Relaxed structures from a DFT study of interstitial N at the threading mixed (a+c) dislocation in GaN (P63mc)

They can include metastable forms and reference structures, such as a clean host or a free molecule. Learned potentials proposed many of the starting structures, and made any amorphous part.

The defect in the dipole's cell (Ga336N337, charge -1), relaxed in r2SCAN:
673
Lattice="19.2073 -19.3712 2.4399 18.9034 19.3712 -3.2153 0 0 10.3674" pbc="T T T"
N 21.734 9.217 -1.769
N 17.022 11.967 -1.821
N 23.367 11.997 -1.783
N 20.214 11.978 -1.734
N 15.647 14.81 -1.724
N 18.814 14.76 -1.619
N 21.97 14.763 -1.615
Ga 28.054 7.452 -1.521
Ga 13.726 10.118 -1.503
Ga 15.318 7.271 -1.358
Ga 26.468 10.166 -1.374
N 20.658 17.54 -1.407
N 17.486 17.567 -1.407
Ga 15.409 12.925 -1.262
Ga 26.621 4.727 -1.153
Ga 24.923 7.431 -1.211
Ga 16.93 10.1 -1.242
Ga 23.32 10.161 -1.174
Ga 24.963 12.919 -1.177
Ga 18.564 7.343 -1.129
Ga 21.767 7.393 -1.085
Ga 20.142 10.13 -1.131
Ga 18.623 12.893 -1.093
Ga 21.809 12.909 -1.07
Ga 23.499 4.667 -0.956
Ga 17.237 15.686 -0.955
Ga 20.331 4.616 -0.92
Ga 20.413 15.674 -0.909
Ga 28.576 2.093 -0.845
Ga 22.27 1.881 -0.659
Ga 25.406 1.964 -0.735
Ga 19.103 18.451 -0.69
Ga 35.339 0.963 -0.619
Ga 32.198 1.243 -0.631
Ga 19.121 1.829 -0.637
Ga 27.208 -0.688 -0.401
N 32.572 4.777 -0.384
N 7.089 4.653 -0.271
Ga 12.847 0.543 -0.127
Ga 34.169 3.769 -0.123
N 10.362 4.584 -0.098
Ga 9.886 0.848 0.038
Ga 6.741 0.92 0.05
N 8.873 7.411 -0.05
Ga 3.58 0.926 0.064
N 10.545 10.223 0.125
N 29.561 4.802 0.246
N 12.131 7.322 0.246
Ga 16.78 -3.798 0.307
Ga 5.453 3.706 0.272
Ga 8.661 3.675 0.342
N 31.776 -4.543 0.373
N 13.735 4.402 0.426
N 27.991 7.475 0.419
Ga 7.22 6.485 0.461
N 13.762 10.131 0.471
Ga 11.932 3.581 0.571
N 15.347 7.263 0.615
N 26.422 10.188 0.57
N 12.208 -4.77 0.725
Ga 31.19 4.061 0.7
Ga 10.435 6.424 0.658
N 24.9 7.426 0.735
N 16.947 10.106 0.724
N 15.429 12.942 0.714
Ga 15.402 -6.589 0.827
Ga 31.407 -6.312 0.85
N 26.593 4.701 0.789
N 18.578 7.325 0.833
N 20.138 10.134 0.826
N 23.296 10.171 0.776
N 24.917 12.952 0.771
N 10.656 -7.435 0.881
N 17.125 4.499 0.928
Ga 29.617 6.603 0.869
N 21.767 7.38 0.868
Ga 12.095 9.206 0.903
N 18.614 12.913 0.868
N 21.78 12.932 0.883
N 33.504 -1.708 1.035
N 20.354 4.585 1.039
N 23.51 4.637 0.994
Ga 13.683 6.289 1.042
N 17.218 15.726 1.009
N 20.375 15.709 1.047
N 28.629 2.017 1.107
Ga 28.033 9.275 1.054
N 7.57 -7.384 1.237
Ga 13.849 -4.059 1.185
N 25.452 1.907 1.223
Ga 15.312 9.147 1.226
Ga 13.776 11.98 1.151
Ga 12.287 -6.583 1.332
N 9.24 -4.663 1.27
Ga 33.202 -3.634 1.288
N 35.362 1.013 1.341
N 32.235 1.323 1.307
N 15.995 1.644 1.345
N 19.147 1.785 1.321
N 22.301 1.847 1.297
Ga 26.512 6.539 1.298
Ga 24.896 9.253 1.339
N 19.067 18.495 1.266
N 30.284 -0.518 1.361
Ga 28.197 3.843 1.374
Ga 16.967 6.39 1.416
Ga 18.537 9.191 1.425
Ga 16.983 11.964 1.395
Ga 10.706 -9.24 1.494
N 6.187 -4.604 1.505
N 27.283 -0.782 1.54
Ga 20.2 6.45 1.55
Ga 23.378 6.489 1.51
Ga 21.737 9.227 1.463
Ga 20.193 11.973 1.493
Ga 23.366 11.994 1.452
Ga 15.577 14.778 1.477
N 11.204 -1.982 1.563
N 21.042 -0.955 1.633
N 24.182 -0.902 1.577
Ga 15.584 3.519 1.578
Ga 18.768 14.741 1.605
Ga 21.942 14.749 1.616
N 29.27 -3.45 1.703
N 8.07 -1.844 1.69
N 14.751 -1.363 1.697
N 17.878 -1.052 1.708
Ga 18.802 3.654 1.736
Ga 25.126 3.756 1.655
Ga 9.181 -6.502 1.781
N 4.916 -1.825 1.774
Ga 35.145 -0.88 1.761
Ga 32.099 -0.634 1.849
N 12.826 0.575 1.803
Ga 21.989 3.707 1.751
N 34.148 3.854 1.812
Ga 17.455 17.535 1.817
Ga 20.626 17.518 1.82
Ga 10.842 -3.82 1.851
N 22.98 -3.701 1.904
N 26.145 -3.646 1.914
Ga 27.116 1.078 1.942
N 19.846 -3.746 1.998
N 3.607 0.949 2.019
N 6.766 0.948 2.004
N 9.9 0.889 1.989
Ga 23.939 0.967 2.004
Ga 30.336 1.422 1.968
N 23.078 -14.718 2.13
N 24.811 -6.453 2.135
Ga 7.787 -3.703 2.141
Ga 17.652 0.836 2.092
Ga 20.783 0.918 2.055
Ga 33.842 1.996 2.121
N 19.906 -14.722 2.195
N 21.617 -6.487 2.167
N 16.759 -3.881 2.243
Ga 28.979 -1.663 2.176
Ga 14.648 0.582 2.244
N 5.479 3.728 2.23
N 21.636 -11.979 2.269
N 24.837 -11.958 2.255
N 23.273 -9.222 2.25
N 26.499 -9.181 2.318
N 28.074 -6.373 2.296
Ga 4.663 -3.686 2.27
Ga 22.678 -1.83 2.343
Ga 25.828 -1.767 2.301
N 8.692 3.708 2.304
N 16.786 -14.664 2.383
N 18.48 -11.973 2.429
N 20.096 -9.249 2.35
N 18.472 -6.54 2.359
Ga 19.529 -1.88 2.418
Ga 12.875 -1.393 2.403
Ga 9.712 -0.996 2.39
N 7.243 6.5 2.422
Ga 19.617 -18.451 2.539
Ga 16.377 -2.035 2.523
Ga 3.366 -0.917 2.505
Ga 6.534 -0.922 2.462
N 11.963 3.604 2.528
N 31.075 3.776 2.518
N 16.943 -9.26 2.613
Ga 24.623 -4.573 2.614
Ga 27.93 -4.425 2.626
N 10.471 6.44 2.625
Ga 21.484 -15.68 2.731
N 15.342 -11.94 2.748
Ga 21.464 -4.62 2.661
Ga 11.564 1.708 2.72
Ga 2.053 1.85 2.744
Ga 8.39 1.828 2.734
Ga 5.221 1.859 2.722
Ga 18.341 -15.682 2.841
Ga 23.241 -7.363 2.821
N 15.344 -6.562 2.765
N 31.427 -6.363 2.835
Ga 18.375 -4.685 2.842
N 29.553 6.547 2.807
Ga 20.069 -12.92 2.941
Ga 23.233 -12.899 2.855
Ga 21.704 -10.15 2.931
Ga 24.887 -10.108 2.906
Ga 20.089 -7.411 2.936
Ga 26.458 -7.292 2.871
Ga 32.681 4.683 2.86
N 12.132 9.202 2.877
Ga 28.099 -10.09 3.045
N 13.796 -9.241 3.006
N 13.729 -3.777 3.002
Ga 7.107 4.627 2.951
N 13.743 6.299 3.02
N 27.983 9.248 2.994
Ga 18.558 -10.167 3.112
Ga 10.365 4.543 3.114
N 13.771 12.045 3.113
Ga 16.944 -12.894 3.174
N 12.214 -11.895 3.191
Ga 16.972 -7.444 3.227
Ga 29.699 -7.253 3.172
N 26.456 6.497 3.241
Ga 8.86 7.398 3.166
N 15.339 9.157 3.195
N 12.224 -6.525 3.271
Ga 15.317 -4.725 3.323
N 33.255 -3.56 3.286
N 28.1 3.752 3.313
N 24.868 9.238 3.285
Ga 10.503 10.213 3.344
Ga 15.421 -10.149 3.442
N 10.649 -9.204 3.435
N 16.993 6.375 3.38
N 18.553 9.189 3.385
N 21.732 9.217 3.415
N 17.001 11.983 3.362
N 20.206 11.982 3.45
N 23.364 11.997 3.401
N 15.541 14.827 3.444
N 15.538 3.523 3.521
Ga 29.704 4.747 3.488
N 20.192 6.428 3.505
N 23.346 6.458 3.459
Ga 12.089 7.306 3.456
Ga 13.837 -12.812 3.588
Ga 31.72 -4.622 3.617
N 25.064 3.701 3.6
N 18.779 14.764 3.564
N 21.958 14.764 3.569
Ga 13.847 -7.448 3.666
N 9.12 -6.459 3.724
N 35.126 -0.829 3.72
N 18.765 3.623 3.694
N 21.942 3.665 3.704
Ga 13.767 4.423 3.66
Ga 28.053 7.451 3.663
Ga 13.711 10.147 3.685
N 10.745 -3.736 3.786
N 32.088 -0.606 3.792
Ga 15.314 7.282 3.826
Ga 26.467 10.165 3.81
N 20.65 17.54 3.776
N 17.468 17.57 3.776
Ga 12.277 -10.111 3.863
N 27.064 1.008 3.896
N 30.282 1.337 3.91
Ga 16.925 10.109 3.944
Ga 15.389 12.935 3.942
Ga 12.358 -4.727 3.971
N 17.606 0.793 4.041
N 20.733 0.868 4.007
N 23.882 0.913 3.959
Ga 26.624 4.722 4.031
Ga 24.924 7.429 3.973
Ga 23.32 10.161 4.01
Ga 24.961 12.919 4.007
Ga 10.722 -7.417 4.126
N 7.72 -3.653 4.087
N 33.839 2.074 4.072
Ga 17.086 4.553 4.142
Ga 18.562 7.346 4.054
Ga 21.768 7.391 4.098
Ga 20.14 10.132 4.053
Ga 18.614 12.895 4.094
Ga 21.805 12.909 4.114
N 4.611 -3.645 4.22
N 28.949 -1.768 4.181
N 14.611 0.553 4.177
Ga 23.507 4.657 4.227
Ga 17.207 15.695 4.236
N 22.631 -1.883 4.296
N 25.789 -1.829 4.254
Ga 33.481 -1.746 4.251
N 12.821 -1.321 4.338
N 9.654 -0.944 4.349
Ga 28.591 2.088 4.347
Ga 20.334 4.615 4.263
Ga 20.399 15.675 4.275
N 19.48 -1.936 4.372
N 6.478 -0.876 4.417
Ga 25.436 1.931 4.447
N 19.643 -18.42 4.496
Ga 7.595 -7.385 4.479
Ga 9.269 -4.689 4.514
N 16.376 -2.114 4.473
N 3.319 -0.875 4.46
Ga 32.194 1.232 4.544
Ga 19.127 1.828 4.546
Ga 22.283 1.875 4.524
Ga 19.097 18.451 4.496
N 21.417 -4.663 4.612
N 24.606 -4.617 4.57
Ga 30.295 -0.539 4.61
Ga 35.338 0.961 4.562
Ga 15.978 1.72 4.568
N 21.504 -15.658 4.685
Ga 6.177 -4.619 4.742
N 27.926 -4.517 4.663
Ga 27.328 -0.794 4.735
N 11.502 1.791 4.677
N 2.007 1.891 4.699
N 5.179 1.899 4.677
N 8.352 1.875 4.691
N 18.35 -15.649 4.791
N 23.242 -12.884 4.809
N 23.217 -7.383 4.777
N 26.455 -7.325 4.838
N 18.299 -4.743 4.786
Ga 11.152 -2.07 4.797
Ga 24.187 -0.874 4.809
N 32.577 4.783 4.797
N 20.064 -12.904 4.89
N 21.689 -10.149 4.882
N 24.891 -10.111 4.865
N 20.042 -7.432 4.883
Ga 8.038 -1.877 4.917
Ga 14.727 -1.281 4.935
Ga 17.866 -0.991 4.931
Ga 21.033 -0.919 4.86
N 7.089 4.652 4.913
N 28.124 -10.097 5.013
Ga 4.886 -1.847 5.002
N 16.918 -12.869 5.116
N 18.523 -10.166 5.057
N 29.744 -7.278 5.149
Ga 22.985 -3.669 5.128
Ga 26.187 -3.615 5.1
Ga 12.848 0.543 5.057
Ga 34.168 3.767 5.06
N 10.363 4.583 5.085
N 8.873 7.409 5.134
N 16.903 -7.474 5.169
Ga 19.845 -3.706 5.23
Ga 9.886 0.848 5.222
Ga 3.579 0.925 5.248
Ga 6.741 0.92 5.233
Ga 18.094 -17.516 5.251
N 15.198 -4.816 5.259
N 10.546 10.221 5.317
Ga 19.957 -14.759 5.429
Ga 23.113 -14.744 5.358
N 15.367 -10.162 5.383
Ga 21.622 -6.458 5.399
Ga 24.802 -6.419 5.366
Ga 29.471 -3.518 5.361
N 29.557 4.807 5.426
N 12.132 7.32 5.43
N 13.775 -12.841 5.527
Ga 21.667 -11.988 5.501
Ga 24.847 -11.964 5.48
Ga 23.282 -9.207 5.479
Ga 26.485 -9.17 5.535
Ga 28.042 -6.354 5.501
N 31.342 -4.398 5.464
Ga 16.786 -3.797 5.489
Ga 5.453 3.705 5.455
Ga 8.661 3.674 5.525
Ga 16.86 -14.718 5.623
Ga 20.125 -9.239 5.586
N 13.772 -7.481 5.606
Ga 18.496 -6.51 5.6
N 13.736 4.401 5.61
Ga 7.22 6.484 5.645
N 27.99 7.478 5.603
Ga 18.532 -11.992 5.668
N 13.77 10.128 5.651
N 12.214 -10.136 5.802
Ga 11.933 3.581 5.754
Ga 10.435 6.423 5.841
N 15.348 7.26 5.796
N 26.422 10.189 5.754
Ga 16.992 -9.27 5.854
N 12.209 -4.77 5.908
Ga 31.192 4.082 5.878
N 24.899 7.427 5.918
N 16.95 10.104 5.907
N 15.441 12.942 5.906
Ga 15.411 -11.976 5.988
Ga 15.404 -6.589 6.01
Ga 31.321 -6.325 6.035
N 26.591 4.705 5.972
N 18.578 7.324 6.016
N 20.139 10.133 6.009
N 23.297 10.172 5.959
N 24.918 12.952 5.955
N 10.656 -7.435 6.065
N 17.125 4.498 6.111
Ga 29.616 6.607 6.053
N 21.766 7.381 6.051
Ga 12.101 9.207 6.086
N 18.62 12.912 6.052
N 21.783 12.932 6.067
Ga 13.854 -9.272 6.25
N 33.48 -1.664 6.212
N 20.353 4.585 6.222
N 23.508 4.64 6.176
Ga 13.684 6.288 6.226
Ga 28.033 9.277 6.238
N 17.239 15.726 6.188
N 20.383 15.71 6.228
N 28.631 2.025 6.297
Ga 13.772 11.991 6.338
Ga 12.283 -11.936 6.434
N 7.569 -7.384 6.421
Ga 13.851 -4.059 6.367
N 25.443 1.914 6.399
Ga 15.314 9.145 6.408
N 19.069 18.496 6.449
Ga 12.287 -6.583 6.516
N 9.239 -4.663 6.453
N 30.262 -0.528 6.544
N 35.359 1.02 6.522
N 32.226 1.32 6.486
N 15.995 1.645 6.528
N 19.146 1.785 6.504
N 22.3 1.848 6.48
Ga 26.511 6.542 6.481
Ga 24.896 9.254 6.523
Ga 33.198 -3.538 6.553
Ga 28.196 3.852 6.559
Ga 16.967 6.389 6.599
Ga 18.539 9.19 6.609
Ga 21.738 9.227 6.646
Ga 16.989 11.962 6.582
Ga 23.368 11.994 6.635
Ga 10.706 -9.24 6.677
N 6.183 -4.604 6.689
N 11.203 -1.982 6.747
N 27.255 -0.771 6.674
Ga 20.2 6.45 6.733
Ga 23.377 6.491 6.693
Ga 20.196 11.972 6.678
Ga 15.591 14.78 6.681
N 21.041 -0.954 6.815
N 24.18 -0.9 6.761
Ga 15.583 3.519 6.76
Ga 25.122 3.762 6.834
Ga 18.779 14.742 6.79
Ga 21.947 14.749 6.799
N 8.068 -1.844 6.874
N 14.752 -1.363 6.88
N 17.879 -1.051 6.891
Ga 18.801 3.654 6.919
Ga 21.987 3.708 6.934
Ga 9.18 -6.502 6.964
Ga 10.842 -3.821 7.034
N 4.913 -1.826 6.957
Ga 35.141 -0.862 6.959
N 12.826 0.575 6.986
N 34.145 3.854 6.995
Ga 17.456 17.534 7
Ga 20.628 17.518 7.003
N 22.975 -3.699 7.082
N 26.123 -3.646 7.056
Ga 32.068 -0.619 7.067
Ga 27.095 1.093 7.104
N 18.051 -17.463 7.206
N 19.845 -3.744 7.18
N 3.605 0.949 7.203
N 6.765 0.947 7.188
N 9.899 0.889 7.173
Ga 20.781 0.919 7.237
Ga 23.934 0.971 7.187
Ga 30.344 1.463 7.161
N 23.077 -14.719 7.313
N 24.815 -6.454 7.326
Ga 7.784 -3.703 7.325
N 29.189 -3.437 7.307
Ga 17.652 0.836 7.275
Ga 33.836 1.997 7.304
N 19.905 -14.723 7.379
N 24.836 -11.962 7.438
N 23.274 -9.223 7.434
N 21.618 -6.486 7.351
N 16.759 -3.88 7.425
Ga 28.886 -1.51 7.435
Ga 14.647 0.582 7.428
N 5.479 3.728 7.413
N 21.636 -11.979 7.452
N 20.096 -9.249 7.534
N 26.496 -9.195 7.498
N 18.473 -6.539 7.543
N 28.07 -6.411 7.466
Ga 4.657 -3.686 7.453
Ga 22.672 -1.828 7.524
Ga 25.814 -1.763 7.482
N 8.692 3.708 7.488
N 16.785 -14.665 7.567
N 18.48 -11.973 7.613
Ga 19.528 -1.879 7.601
Ga 12.874 -1.393 7.586
Ga 9.711 -0.996 7.573
Ga 6.533 -0.923 7.645
N 7.244 6.501 7.606
Ga 19.616 -18.451 7.723
Ga 16.377 -2.035 7.706
Ga 3.362 -0.918 7.689
N 11.962 3.603 7.711
N 31.071 3.777 7.69
N 16.944 -9.259 7.796
Ga 21.459 -4.62 7.844
Ga 24.598 -4.571 7.796
N 10.47 6.438 7.808
Ga 21.483 -15.681 7.915
N 15.344 -11.938 7.931
N 15.345 -6.561 7.949
Ga 27.713 -4.529 7.872
Ga 11.563 1.708 7.903
Ga 2.051 1.849 7.928
Ga 8.39 1.827 7.918
Ga 5.22 1.859 7.905
Ga 18.34 -15.683 8.024
Ga 23.231 -12.901 8.039
Ga 23.239 -7.366 8.007
N 31.466 -6.386 7.984
Ga 18.375 -4.684 8.026
Ga 32.679 4.68 8.045
N 29.555 6.548 7.991
Ga 20.069 -12.921 8.124
Ga 21.703 -10.151 8.115
Ga 24.884 -10.115 8.091
Ga 20.089 -7.411 8.12
Ga 26.455 -7.322 8.066
Ga 7.107 4.628 8.134
N 12.132 9.198 8.06
Ga 28.102 -10.092 8.233
N 13.797 -9.24 8.19
N 13.73 -3.776 8.184
N 13.742 6.296 8.204
N 27.984 9.249 8.178
Ga 18.558 -10.167 8.296
Ga 10.364 4.542 8.297
Ga 8.861 7.402 8.349
N 13.812 11.977 8.31
Ga 16.944 -12.895 8.358
N 12.215 -11.894 8.375
Ga 16.972 -7.443 8.41
Ga 29.736 -7.236 8.371
N 30.186 -3.535 8.406
N 26.456 6.502 8.424
N 15.352 9.135 8.379
N 12.225 -6.525 8.455
Ga 15.317 -4.724 8.506
N 33.327 -3.542 8.477
N 28.099 3.766 8.495
N 24.869 9.239 8.468
Ga 10.509 10.233 8.516
Ga 15.422 -10.148 8.626
N 10.65 -9.204 8.618
N 16.997 6.368 8.564
N 23.343 6.464 8.642
Ga 12.086 7.305 8.638
N 18.558 9.182 8.569
N 15.536 3.522 8.705
Ga 29.706 4.748 8.675
N 20.192 6.427 8.689
Ga 13.84 -12.807 8.772
Ga 13.848 -7.447 8.85
Ga 31.666 -4.553 8.841
N 25.053 3.721 8.779
Ga 13.764 4.421 8.842
N 9.121 -6.459 8.907
N 35.127 -0.822 8.91
N 18.764 3.622 8.878
N 21.937 3.669 8.887
Ga 12.277 -10.109 9.047
N 10.746 -3.736 8.969
N 32.083 -0.588 8.999
N 23.864 0.925 9.142
N 27.012 1.067 9.06
N 30.288 1.373 9.099
Ga 12.359 -4.726 9.155
N 17.601 0.793 9.225
N 20.723 0.87 9.19
Ga 10.723 -7.416 9.31
N 7.721 -3.653 9.27
N 28.772 -1.504 9.35
N 33.844 2.08 9.254
Ga 17.085 4.55 9.325
N 4.614 -3.645 9.403
N 25.739 -1.812 9.435
Ga 33.474 -1.759 9.438
N 14.608 0.553 9.361
N 22.603 -1.882 9.476
N 12.82 -1.321 9.521
N 9.654 -0.944 9.533
N 19.468 -1.936 9.555
N 3.32 -0.875 9.643
N 6.479 -0.875 9.601
N 19.639 -18.42 9.679
Ga 7.596 -7.384 9.662
Ga 9.27 -4.689 9.698
N 16.371 -2.115 9.656
N 21.394 -4.667 9.794
N 24.548 -4.613 9.752
N 27.69 -4.554 9.796
Ga 30.276 -0.511 9.801
Ga 15.974 1.721 9.751
N 21.503 -15.658 9.868
Ga 6.179 -4.619 9.925
N 11.501 1.792 9.861
N 2.009 1.892 9.882
N 5.179 1.9 9.86
N 8.352 1.876 9.874
N 18.349 -15.648 9.974
N 23.242 -12.886 9.993
N 24.889 -10.114 10.05
N 23.211 -7.386 9.961
N 26.451 -7.334 10.029
N 18.289 -4.745 9.97
Ga 11.151 -2.07 9.981
Ga 21.016 -0.916 10.045
Ga 24.149 -0.865 9.992
N 20.063 -12.904 10.074
N 21.687 -10.151 10.066
N 20.039 -7.434 10.067
Ga 29.243 -3.368 10.126
Ga 8.038 -1.877 10.101
Ga 14.724 -1.281 10.118
Ga 17.859 -0.99 10.115
N 18.522 -10.167 10.24
N 28.126 -10.093 10.2
Ga 4.887 -1.847 10.186
N 16.916 -12.87 10.3
N 29.756 -7.241 10.344
Ga 22.951 -3.666 10.317
Ga 26.101 -3.601 10.327
Ga 18.093 -17.513 10.437
N 16.901 -7.476 10.353
N 15.194 -4.817 10.443
Ga 19.831 -3.706 10.415
Ga 23.112 -14.745 10.542
Ga 24.796 -6.416 10.542
Ga 19.957 -14.758 10.613
N 15.366 -10.163 10.567
Ga 21.617 -6.459 10.582
N 13.775 -12.843 10.712
Ga 21.666 -11.989 10.685
Ga 24.847 -11.965 10.664
Ga 23.281 -9.209 10.663
Ga 26.485 -9.17 10.723
Ga 28.031 -6.316 10.687
Ga 16.858 -14.719 10.807
Ga 20.123 -9.24 10.77
N 13.772 -7.482 10.79
Ga 18.494 -6.511 10.783
Ga 18.531 -11.993 10.851
N 12.214 -10.136 10.986
Ga 16.991 -9.271 11.038
Ga 15.41 -11.977 11.173
Ga 13.854 -9.273 11.433
Ga 12.284 -11.935 11.618
N 18.053 -17.461 12.391
